Computed values

HSE06 predicts that Mg3AlGaO6 (R3m) has a calculated band gap of 4.82 eV.
optPBE-vdW gives cubic ScZnNiIn (No. 216) a near-Fermi-level density of states (DOS, window half-width ≈ 0.2 eV) of 0.536 states/eV per atom, an avg. Fermi velocity vF of 4.499 10⁵ m/s, a polycrystalline shear modulus in the Voigt-Reuss-Hill approximation of 33.74 GPa, a Hill-averaged Young's modulus of 90.31 GPa, an elastic stiffness c11 of 113.2 GPa and an elastic stiffness c12 of 83.06 GPa.